Computed values

CuPN2 (space group I-42d) by r2SCAN+D3(BJ) → calculated smallest valence-to-conduction band gap at the same k-point 2.377 eV
tetragonal ScVSi (space group P4/nmm, #129) by r2SCAN+D3(BJ) → total magnetic moment per atom 0.20 Bohr magnetons per atom
cubic VRuIrGa (space group F4̄3m, #216), 3 GPa by HSE06 → cell volume per atom 13.3 Å3/atom
tetragonal TmAgTe₂ (space group P4̄2₁m, #113) by PBEsol → density of states N(E) averaged over approximately EF ± 0.2 eV 2.439 states/eV per atom, spin polarization near the Fermi level -78.72 %, largest atomic spin magnetic moment 1.459 μ_B